Calculated properties

| crystal | case | theory | remark | result |
|---|---|---|---|---|
| bare W(110) | reaction thiophene → C4H3S* + H* (by C-H scission), 1.13 nm² cell, gas at 10 Pa | transition-state theory on r2SCAN+rVV10 | this method missed its lab check on sticking probabilities; assumes that the H is carried off; with estimated vibrations | lg(r_net / s⁻¹) per site, competing pathways excluded, T = 150 °C 3.5; lg(r_net / s⁻¹) per site, competing pathways excluded, T = 250 °C 4.3; lg(r_net / s⁻¹) per site, competing pathways excluded, T = 350 °C 4.4; lg(r_net / s⁻¹) per site, competing pathways excluded, T = 450 °C 4.3 |
| amorphous SiO2 slab bearing 4.1 surface Si-CH3 groups per nm² | reaction aniline → NHPh* + H* (by N-H scission, opening one of the surface's Si-O bonds), 1.45 nm² surface unit cell, gas-phase pressure of 10 Pa | transition-state theory on HSE06-D3(BJ)//r2SCAN+rVV10 | r2SCAN+rVV10 missed its lab check on sticking probabilities; may include the release of crowding strain; one patch of a glass that a learned potential made; the product can fall back, so it assumes a further step that takes 1 s; the saddle covers only part of the step; the slab may have a lower form | lg(r_net / s⁻¹) per site, competing pathways excluded, T = 150 °C -8.0; lg(r_net / s⁻¹) per site, competing pathways excluded, T = 250 °C -9.1; lg(r_net / s⁻¹) per site, competing pathways excluded, T = 350 °C -9.8; lg(r_net / s⁻¹) per site, competing pathways excluded, T = 450 °C -10.3 |
| β-Si3N4(0001) terminated with 6.0 Cl/nm² and 6.0 NH/nm² | reaction Cl* + BuSH → SBu* + HCl (BuSH = butanethiol), 1.50 nm² surface unit cell, gas-phase pressure of 10 Pa | transition-state theory on optB88-vdW//r2SCAN+rVV10 | r2SCAN+rVV10 missed its lab check on sticking probabilities | lg(r_net / s⁻¹) per site, competing pathways excluded, T = 150 °C -18.1; lg(r_net / s⁻¹) per site, competing pathways excluded, T = 250 °C -14.9; lg(r_net / s⁻¹) per site, competing pathways excluded, T = 350 °C -12.8; lg(r_net / s⁻¹) per site, competing pathways excluded, T = 450 °C -11.2 |
| amorphous Al2O3 with 7.2 OH per nm² | reaction O-[C4H12NSi]* + Hf(NMe2)4 → O-Hf(NMe2)3* + [C4H12NSi]NMe2 (Hf(NMe2)4 = tetrakis(dimethylamido)hafnium) at a full inhibitor layer of bis(dimethylamino)dimethylsilane (bound by SiMe2(NMe2)2 + H* → SiC4H12N* + C2H7N; 1.8 per nm²), 1.11 nm² cell, gas at 10 Pa | transition-state theory on rev-vdW-DF2//r2SCAN+rVV10 | not checked against measurements; from a constrained structure, not a true saddle; one patch of a glass that a learned potential made; the slab has a lower form; with estimated vibrations | lg(r_net / s⁻¹) per site, competing pathways excluded, T = 150 °C -28.6; lg(r_net / s⁻¹) per site, competing pathways excluded, T = 250 °C -24.5; lg(r_net / s⁻¹) per site, competing pathways excluded, T = 350 °C -21.7 |
| amorphous HfO2 with 6.7 OH per 100 Å² of surface | reaction Hf(OtBu)4 → Hf(OtBu)3* + OtBu* (Hf(OtBu)4 = tetrakis(tert-butoxo)hafnium), 2.39 nm² surface unit cell, gas-phase pressure of 10 Pa | transition-state theory on optB88-vdW//r2SCAN+rVV10 | r2SCAN+rVV10 missed its lab check on sticking probabilities; a higher saddle may lie on the way; an approximate top, which may be no true saddle; one patch of a glass that a learned potential made; the product can fall back, so it assumes a further step that takes 1 s; with estimated vibrations | lg(r_net / s⁻¹) per site, competing pathways excluded, T = 150 °C -4.7; lg(r_net / s⁻¹) per site, competing pathways excluded, T = 250 °C -3.8; lg(r_net / s⁻¹) per site, competing pathways excluded, T = 350 °C -5.7; lg(r_net / s⁻¹) per site, competing pathways excluded, T = 450 °C -7.8 |
| hydroxylated m-ZrO2(-111) slab carrying 4.5 bridging OH per nm² | reaction O-H* + Ru(tmm)(CO)3 → O-Ru(CO)3(tmm·H)* (Ru(tmm)(CO)3 = tricarbonyl(trimethylenemethane)ruthenium) at a full inhibitor layer of butanethiol (bound by BuSH + OH* → C4H9S* + H2O; 3.0 per nm²), less one molecule per cell,, 1.33 nm² surface unit cell, gas-phase pressure of 10 Pa | transition-state theory on r2SCAN+rVV10 | not checked against measurements; an unconfirmed saddle; other bonds change too; the product can fall back, so it assumes a further step that takes 1 s; with estimated vibrations | lg(r_net / s⁻¹) per site, competing pathways excluded, T = 150 °C -10.4; lg(r_net / s⁻¹) per site, competing pathways excluded, T = 250 °C -11.0; lg(r_net / s⁻¹) per site, competing pathways excluded, T = 350 °C -11.4 |
| Si0.5Ge0.5(100)-(2×1), with one H on each dimer atom | reaction Ge-H* + GeH4 → Ge-GeH3* + H2, 1.22 nm² cell, gas at 10 Pa | transition-state theory on optB88-vdW//r2SCAN+rVV10 | r2SCAN+rVV10 missed its lab check on sticking probabilities; one random arrangement of the alloy | lg(r_net / s⁻¹) per site, competing pathways excluded, T = 150 °C -16.7; lg(r_net / s⁻¹) per site, competing pathways excluded, T = 250 °C -13.0; lg(r_net / s⁻¹) per site, competing pathways excluded, T = 350 °C -10.5; lg(r_net / s⁻¹) per site, competing pathways excluded, T = 450 °C -8.7 |
| clean copper (100) surface | reaction HfCl4 → HfCl3* + Cl* at a full inhibitor layer of (dimethylamino)trimethylsilane (bound by SiMe3(NMe2) → SiC5H14N* + ½ H2; 2.0 per nm²), less one molecule per cell,, 1.01 nm² surface unit cell, gas-phase pressure of 10 Pa | transition-state theory on r2SCAN+rVV10 | not checked against measurements; the product can fall back, so it assumes a further step that takes 1 s; with estimated vibrations | lg(r_net / s⁻¹) per site, competing pathways excluded, T = 150 °C -3.6; lg(r_net / s⁻¹) per site, competing pathways excluded, T = 250 °C -2.8; lg(r_net / s⁻¹) per site, competing pathways excluded, T = 350 °C -2.2 |